Simulation summary

We ran PET-MAD-S 1.6 (machine-learned potential) on orthorhombic TiGeO₄ [Pmma, orthorhombic] (2 + 2 superlattice) and found that its average volume per atom is 10.9 Å3/atom.
We ran DFT-r2SCAN on orthorhombic molybdenum tetraboride [Immm, orthorhombic] and found that its average volume per atom is 8.5 Å3/atom.